Simulation summary

SevenNet-0+D3(BJ) (machine-learned potential) gives orthorhombic CO2 (Pbcn) a formation energy per atom of -1.35 eV atom⁻¹.
MS-B86bl predicts that cubic Ru5Co3 (Im-3m) (remark: doubtful: it includes the strain energy of another functional's geometry) has a formation energy per atom of 0.37 eV atom⁻¹.